gaseous Y(guan)3, guan: N,N'-diisopropyl-2-dimethylamidoguanidinato; PBE0-D3(BJ); r(Y-N) between the central atom and the ligand: 2.367 Å; intrinsic atomic orbital partial charge on the central yttrium: 1.30 e; QTAIM atomic charge q(Y) at the central atom: 2.21 e